Computed values

## LaNiO$_3$ [R$\bar{3}$c, No. 167]
r²SCAN results
crystallographic density D$_x$: 7.24 g/cm3
energy relative to competing phases: -65 meV atom⁻¹
cohesion energy: 5.91 eV atom⁻¹
total density of states (TDOS) at E$_F$: 0.12 per eV per atom
expt.: density = 7.219 g/cm³ (rhombohedral)

## Mg$_2$PdAg [P4/mmm, No. 123], (1 1 0) surface plane
r²SCAN results
work function: 4.05 eV